First-principles data

formula, system, method, C-H distance at the transition state (a bond that the reaction forms) [Å], Al-C distance at the transition state (a bond that the reaction breaks) [Å], Sb-H distance at the transition state (a bond that the reaction breaks) [Å], lower bound on the transition state's imaginary frequency [cm-1]
otherwise adsorbate-free AlSb(110) surface, "reaction CH3* + H* → CH4(g) (recombinative desorption) at two top atoms that face each other across a trough (Al-CH3 and Sb-H), 1.61 nm² surface cell", r2SCAN+rVV10, 1.58, 2.12, 1.98, 1152